First-principles data

shorted capacitor of tetragonal (P42/nmc) ZrO2 (100) between O-ended RuO2(100) electrodes, 8 cation planes thick, clamped to the polar phase's lattice, pseudocubic indices, fourfold axis in the plane along the polar phase's long axis, rutile RuO2 strained to fit the film, single domain, at the narrower of its two interfaces
functional: r2SCAN+rVV10
remark: not checked against measurements; an electrode reconstructed; an interface reacted; the film reconstructed here
areal density of contacts from the film's Zr to the electrode's Ru: 17.5 per nm²
shortest length of contacts from the film's Zr to the electrode's Ru: 2.74 Å
mean length of contacts from the film's Zr to the electrode's Ru: 3.44 Å